Computed values

According to r2SCAN, ScIr3Al2 (P-3m1) has a density of 12.99 g/cm³, an energy above competing phases of 10 meV/atom, a cohesive energy of 6.50 eV/atom and a states at Fermi level of 0.12 per eV per atom. According to r2SCAN+rVV10, cubic caesium auride (Fm3̄m, No. 225) has a density of 6.04 g/cm³ and a cohesive energy of 2.51 eV/atom. Measurements on CsAu (CsCl type, Pm-3m) find a density of 7.065 g/cm³. At the r2SCAN level, SrPt2In3 (P6/mmm) shows a density of 10.09 g/cm³, an energy above competing phases of 65 meV/atom, a cohesive energy of 4.09 eV/atom and a states at Fermi level of 0.47 per eV per atom. At the r2SCAN level, monoclinic NaAsTeSe (Cc, No. 9) shows a density of 4.31 g/cm³, an energy above competing phases of -5 meV/atom and a cohesive energy of 2.75 eV/atom.